Task: estimate the HSE06 result for a neutral Ga-on-In antisite (next to 2 As and 2 P) in In3Ga2PAs4 in Cm (30-atom cell, from the pure elements) (remark: doubtful: it includes the strain energy of another functional's geometry).
Answer: energy of formation -0.15 eV